Calculated properties

Calculations on an isolated sheet of ScInTe$_3$ [#36] (number of layers: 1) with r2SCAN+rVV10 yield a calculated min. direct gap of 0.996 eV.